hybrid DFT (HSE06) gives a two-dimensional (2D) nanosheet of Ge2Bi2S5 a me* of 0.16 m0. hybrid DFT (HSE06) gives Ba2CaB6O12 [R-3] a formation energy per atom of -2.85 eV per atom. DFT-PBEsol gives CsTlTcFCl5 [Imm2] a volume of 25.9 A^3/atom. DFT-PBEsol gives Li2Pb2Se3 [C2/m] a formation energy per atom of -0.78 eV per atom.